Simulation summary

A rhodium-on-hafnium substitution (Rh<sub>Hf</sub>) in HfO<sub>2</sub> (hafnium oxide) (Pca2<sub>1</sub>) (chemical potentials referenced to the elemental phases) was studied in HSE06 (remark: a hybrid suits this metal reservoir poorly; not checked against measurements), where its formation energy with Fermi level at valence band top (charge +3) equals 7.29 eV, its formation energy with Fermi level at valence band top (charge +1) equals 8.82 eV, its formation energy with Fermi level at valence band top (charge 0) equals 9.89 eV, its formation energy with Fermi level at valence band top (charge -1) equals 11.82 eV, its formation energy with Fermi level at valence band top (charge -2) equals 15.48 eV and its formation energy with Fermi level at valence band top (charge -3) equals 19.86 eV. The nitrogen–nitrogen complex (N<sub>C</sub>–N<sub>i</sub>) in 4H-silicon carbide (4H polytype, charge +1, Cs symmetry, local vibrational mode: the 2nd highest of 5) was studied in r²SCAN, where its isotope shift of the harmonic wavenumber (¹⁵N in place of ¹⁴N at both of the defect's N) equals -27.2 cm-1 and its isotope shift of the harmonic wavenumber (³⁰Si in place of ²⁸Si at a Si 1.67 Å from the defect's N) equals -5.2 cm-1. Within rev-vdW-DF2, H<sub>2</sub> adsorbed on RuAl(110) exposing both Al and Ru atoms is found to have a shortest bond from adsorbate H to surface Ru of 1.72 Å and a H-H bond length within the adsorbate of 0.94 Å. Within r2SCAN on HSE06 geometries, La on Zr's site next to N on O's site in ZrSiO4 (I41/amd) (charge +1, spin 1/2, about C1 symmetry, nucleus: O with 1 N at 1.37 Å, 1 Si at 1.75 Å and 1 Zr at 2.28 Å, 1.37 Å from the atom with the most spin) (remark: a lower, rearranged state exists) is found to have a quadrupole coupling eQVzz/h of ¹⁷O of -12.1 MHz and a net spin on the atom (in its Voronoi cell) of 0.144 electrons. the gas-phase ligand-exchange reaction InF₃ + SnCl₄ → InClF₂ + SnCl₃F was studied in CCSD(T)//ωB97X-D3(BJ) (remark: not checked against measurements), where its reaction enthalpy at 298 K equals -30.4 kJ/mol. An O atom (of a hydroxyl; neighbours Ga at 2.06 Å (which has 5 O), In at 2.12 Å (5 O); H at 0.993 Å; 0.99 Å from the defect) at interstitial H (charge -1; as a hydroxyl; nearest metals Ga at 2.4 Å, In at 2.4 Å, Ga at 2.5 Å, Zn at 2.6 Å and Ga at 2.7 Å) in amorphous In-Ga-Zn-O (In:Ga:Zn = 1:4:1) was studied in HSE06 on r2SCAN geometries (remark: such values missed their lab check; a learned potential made the glass; metals trap two of the electrons, and in HSE06 such forms are almost never as stable as charge +1), where its quadrupole coupling C_Q of ¹⁷O equals -5.00 MHz and its field-gradient asymmetry η equals 0.89. Within r2SCAN+rVV10, a gain peak (mostly the umbrella of CH3 bonded to Si) in the infrared difference spectrum (after less before, reacting groups only, field normal to the surface, 20 cm-1 line width) of the step SiH3CH3(g) → SiH2CH3* + H* (at neighbouring atoms of two dimers in one row (bare Ge and bare Ge)) on clean Si(001)-2×1 (2.4 nm² cell) (remark: the product may have lower forms) is found to have a harmonic wavenumber of 1257 cm-1. V_N near the interface of coherently strained Al<sub>0.5</sub>Ga<sub>0.5</sub>N on GaN(0001) (4.2 Å into the GaN from interface 1, the Ga face, (0001), of GaN against Al0.5Ga0.5N, at a site bonded to 4 Ga, Fermi level at the VBM of GaN, against N2 molecules) was studied in HSE06 (remark: one site in one model; not checked against measurements), where its formation energy (charge +3) equals 0.14 eV, its formation energy (charge +2) equals 0.65 eV, its formation energy (charge +1) equals 1.07 eV, its formation energy (charge 0) equals 4.18 eV and its formation energy (charge -1) equals 7.34 eV. An O atom (bonded to 1 In and 2 Ga; 3.82 Å from the defect) at interstitial H (charge +1; as a hydroxyl; nearest metals Ga at 2.4 Å, Ga at 2.5 Å, Ga at 2.9 Å, In at 3.0 Å and Ga at 3.1 Å) in amorphous InGaO_x (In/Ga = 1/5) was studied in HSE06 on r2SCAN geometries (remark: such values missed their lab check; a learned potential made the glass; includes a lasting rearrangement of the glass), where its quadrupole coupling C_Q of ¹⁷O equals 5.29 MHz. Within DD-PBE0 on HSE06 geometries, an iron-on-boron substitution (Fe<sub>B</sub>) in cubic boron nitride (charge -1, spin 2, about D2d symmetry, nucleus: N with 4 B at 1.54 to 1.57 Å, 3.98 Å from the atom with the most spin, mean of 4 alike) is found to have an isotropic ¹⁴N hyperfine coupling a of 1.04 MHz, an axial ¹⁴N hyperfine coupling b (A∥ = a + 2b) of 0.18 MHz, a quadrupole coupling eQVzz/h of ¹⁴N of -0.47 MHz and a net spin on the atom (in its Voronoi cell) of 0.008 electrons. arsenic-doped γ-InSe, R3m, with As substituting for 6.25% of the Se atoms (1.1×10²¹ /cm³) (bulk, neutral dopants in a periodic supercell, site with 3 In neighbors below the layer midplane (along z), pristine r2SCAN+rVV10 lattice constants, 3m site symmetry, SOC neglected) was studied in HSE06 on r2SCAN+rVV10 geometries (remark: this method missed its lab check; another form is close in energy, and other methods may prefer it), where its optical effective mass along c (undoped host with as many holes in rigid bands) equals 0.317 m_e and its optical effective mass perpendicular to c (undoped host with as many holes in rigid bands) equals 1.31 m_e. H<sub>2</sub>O* dissociation to OH* + H* on Cl/Mo(110) with 5.3 Cl atoms/nm² (slab cell with a surface area of 1.12 nm²) was studied in rev-vdW-DF2 (remark: not checked against measurements), where its reaction energy (each species adsorbed separately) equals -1.06 eV. Within HSE06, a Ge atom (bonded to 4 Si at 2.41 to 2.62 Å; 3.5 Å from the defect's centre; 6.4 Å into the Si0.75Ge0.25 from the other interface) at a Ge vacancy (charge -2; 7.6 Å into the Si0.75Ge0.25 from the interface) in a stack of epi-Si<sub>0.75</sub>Ge<sub>0.25</sub> on (001) Si with no strain relaxation (remark: one small model of the interface) is found to have an intrinsic-atomic-orbital (IAO) charge of Ge (ground state) of -0.17 e. A surface O atom (bonded to 2 H and Al; donating an H bond to O; level with the adsorbate-free surface's top heavy atom) beside intact adsorbed SiH2Cl2 on AlN(0001) with 0.75 ML OH and 0.25 ML H<sub>2</sub>O together capping every top Al atom (adsorption density 1.00 nm⁻²) was studied in PBEsol ΔSCF on r2SCAN+rVV10 geometries (remark: its lab check passed, but had no case like this; the slab has an unscreened polarization field; the surface is metastable, as it has a lower form; the slab's own field lowers the top's lines by roughly 0.55 eV against the substrate's; at best metastable, as a reacted form is lower; a bond of the surface opens), where its core-level O 1s binding energy (from the vacuum level of the adsorbate-free surface, calibrated to one measured line) equals 538.18 eV. outward diffusive transport of N at the mixed Si–Ti termination of TiSi(210) (axes b < c < a, the most weakly bound atom of an adsorbed layer of 10.3 N atoms/nm² (10 per cell), with the others left on the surface, from its most stable site up to 2.15 Å deep to that on the surface) was studied in BEEF-vdW + harmonic transition-state theory on rescaled rev-vdW-DF2 geometries and vibrations (remark: not checked against measurements; the layer reconstructs the surface, and other reconstructions may be lower), where its log10 of the rate constant in s⁻¹ (200 °C) equals -6.2, its log10 of the rate constant in s⁻¹ (300 °C) equals -2.8 and its log10 of the rate constant in s⁻¹ (400 °C) equals -0.5. Within rev-vdW-DF2, the band of the O-H stretch of weakly hydrogen-bonded OH bonded to Hf and Si (one mode per cell) at the reacting site after the step O-HfCl3* + iPrOH → O-HfCl2(OiPr)* + HCl (earlier: HfCl4 binds at O-H and loses Cl as HCl) on α-cristobalite SiO<sub>2</sub>(101) surface with 4.9 single silanol groups per nm² (1.6 nm² per periodic cell) (remark: the product may have lower forms) is found to have a mean length of the stretching bonds of 0.987 Å. Within HSE06-D3(BJ)//r2SCAN+rVV10, the reaction Al(tfac)* + F* + Htfac(g) → Al(tfac)2* + HF(g) (tfac = trifluoroacetylacetonate) at a top Al atom (originally bonded to 5 F) on α-AlF<sub>3</sub>(01-12) at its fivefold-coordinated site (1.92 nm² slab cell) (remark: not checked against measurements; a state may be metastable) is found to have a reaction energy of the ligand's uptake of 0.85 eV. Within r²SCAN, C on As's site next to Si on Al's site in zinc-blende AlAs (F-43m) (charge 0, C3v symmetry, atom: the defect's Si, with 1 C and 3 As as neighbours) (remark: further local modes may be missing) is found to have an on-site force constant (stiffest axis, with all other atoms held) of 15.1 eV/Å², an on-site force constant (middle axis, with all other atoms held) of 10.8 eV/Å² and an on-site force constant (softest axis, with all other atoms held) of 10.8 eV/Å². the gas-phase oxidative addition of Si₂H₆ to RhCl₃ to form Rh(SiH₃)₂Cl₃ was studied in ωB97X-D3(BJ) (remark: a ground state's spin is unsure), where its Hirshfeld charge on the Rh in the first reactant equals 0.47 e. An ordered monolayer of the carboxylic acid C5H10O2 (R-COOH → RCOO* + ½ H2, R = butyl) on bare θ-TaN(0001), ending in Ta (3.84 molecules/nm², 2 per cell) was studied in r2SCAN+rVV10 on rev-vdW-DF2 geometries (remark: this kind of calculation missed its lab check; such changes were mostly too negative; a carboxylate has bent over, and binds through its carbon too), where its change in work function on coating equals -2.46 eV. Within r2SCAN+rVV10//rev-vdW-DF2, CH<sub>3</sub>CH<sub>2</sub>I* → C<sub>2</sub>H<sub>5</sub>* + I* on Ru(0001) precovered with 0.6 cymene nm⁻² (1.59 nm² cell, cymene: p-cymene) (remark: not checked against measurements) is found to have a reaction energy (each species adsorbed separately) of -1.73 eV. Within ωB97M-V/C-PCM//B3LYP-D4, the aqueous cleavage of the Ge-O bond of Ge(OH)3-OGe(OH)3 (a cluster model of GeO2) by water (2 further explicit waters, in pure water, an alternative to the lowest path found, associative path) (remark: this method missed its lab check) is found to have a Gibbs energy barrier at 25 °C (largest rise from the reactants or any minimum reached first) of 67.0 kJ/mol. conversion of the ring species cyclo[CCH<sub>2</sub>CHCHCCH<sub>2</sub>CHCH]* to cyclo[CCH<sub>2</sub>CHCHCCHCHCH]* with release of H* onto Rh(100) was studied in r2SCAN+rVV10//rev-vdW-DF2 (remark: the same calculation in rev-vdW-DF2 missed its lab check), where its activation barrier from the adsorbed reactant equals 0.53 eV. formation of cyclo[C(CCH<sub>2</sub>)CHCHCHCH]* and H* from cyclo[C(CCH<sub>3</sub>)CHCHCHCH]* on the CoSi<sub>2</sub>(110) facet with Co/Si termination was studied in r2SCAN+rVV10//rev-vdW-DF2 (remark: the same calculation in rev-vdW-DF2 missed its lab check; the surface itself rearranges), where its activation barrier from the adsorbed reactant equals 0.79 eV. the reaction (Cp)* → cyclo[CCHCHCHCH]* + H* on Si-terminated NiSi2(111) precovered with 7.8 O per nm² (slab cell with a surface area of 1.15 nm²) was studied in r2SCAN+rVV10//rev-vdW-DF2 (remark: the same calculation in rev-vdW-DF2 missed its lab check on clean surfaces' barriers; the layer has a lower arrangement that the search missed; the surface itself rearranges; counts from the reactant's rearranged layer; the search may have missed a lower arrangement of the layer; may include a further rebuilding of the surface), where its energy of the transition state less that on the clean surface, both relative to the gas equals 0.23 eV. Within ωB97M-V on a saddle from the learned potential OrbMol-v2, the gas-phase oxidative addition Ru(cod)(CO)2 + HCl → RuH(cod)Cl(CO)2 (cod: 1,5-cyclooctadiene) (remark: not checked against measurements; DFT didn't confirm this saddle) is found to have a transition-state electronic energy relative to the separated reactants (singlet path, step 2 of 2) of -30.1 kJ/mol. The iron interstitial (Fe<sub>i</sub>) in rhombohedral barium titanate was studied in DD-RSH-CAM (remark: a lower state may be missing; a charge may not be stable; less sure for a partly filled d or f shell; this method missed its lab check), where its transition level above valence band (+3/+2) equals 2.61 eV and its transition level below conduction band (+3/+2) equals 2.58 eV. Within rev-vdW-DF2//r2SCAN+rVV10, the etch step (*N)2SiF2 + HF(g) + HF(g) → (*N)SiF3 + *NH + HF(g) (HF breaking the Si-N back bond, with a second HF as the proton's relay; once the site has reacted with 1 HF) on amorphous Si3N4 with 4.3 NH2 and 4.3 NH per nm² (at the Si that starts bonded to F at 1.59, F at 1.60, N at 1.71 and N at 1.73 Å, whose 1.71 Å bond breaks, 1.16 nm² cell) (remark: not checked against measurements; its edge-sharing tetrahedra may be unusually reactive; one patch of a glass that a learned potential made; one site of one small amorphous model; the surface is metastable, as it has a lower form) is found to have a reaction energy (from the separated reactants to the separated products) of -0.92 eV and a reaction energy (from the separated reactants to the adsorbed products, before desorption) of -1.35 eV. Within rev-vdW-DF2, SiHCl2 adsorbed on Si-terminated TaSi2(10-12) precovered with 6.5 I per nm² (1.53 nm² cell) (remark: the surface itself rearranges; the layer rearranges into a higher form than its reference, and a lower one may exist; an adsorbed state may be short-lived; the search may have missed a lower arrangement of the layer) is found to have a net Bader charge on the adsorbate of -0.19 e, a work function change on adsorption of -0.02 eV and a highest harmonic wavenumber of the adsorbate of 2116 cm-1. Within r2SCAN+rVV10, the reaction C-C + HBr → C-Br + H-C of one molecule with one C-C bond in a-C:H with 36 at.% H (modeled as C<sub>96</sub>H<sub>54</sub>) (at one 1.58 Å bond picked for a low transition state, with the attacked C bonded to 1 H and 2 C, and the leaving C to 4 C at angles of 91°, 113° and 133° to the bond) (remark: the glass is a bond-switching model; the search may have missed a lower form) is found to have a zero-point correction to the reaction energy (from the free gas and the empty glass) of 0.20 eV. The gallium–lanthanum complex (Ga<sub>Al</sub>–La<sub>Al</sub>) in α-alumina (R-3c) (q = +2, S = 1, approximate C1 symmetry) was studied in PBEsol on HSE06 geometries, where its net spin on all the Al atoms equals -0.01 electrons, its net spin on all the Ga atoms equals 0.00 electrons, its net spin on all the La atoms equals 0.06 electrons and its net spin on all the O atoms equals 1.95 electrons. Within r2SCAN+rVV10, the etch step (*Ge)(*Si)(*SiH)GeF + HF(g) + H2O(g) → (*Si)(*SiH)GeF2 + *GeH + H2O(g) (HF breaking the Ge-Ge back bond, with H2O as the proton's relay) on (100)-oriented Si<sub>0.5</sub>Ge<sub>0.5</sub> with a 2×1 surface whose dimer atoms each carry one H (at the reacting Ge, whose initial neighbours F, Si, Si and Ge sit at 1.77, 2.40, 2.47 and 2.44 Å, with cleavage of the 2.44 Å bond, lateral cell area 1.22 nm²) (remark: not checked against measurements; one random arrangement of the alloy) is found to have a co-adsorption energy of both molecules before reaction (negative if bound) of -1.08 eV, a reaction energy (from the separated reactants to the separated products) of 0.10 eV, a reaction energy (from the separated reactants to the adsorbed products, before desorption) of -0.31 eV and a desorption energy of the gaseous product of 0.40 eV.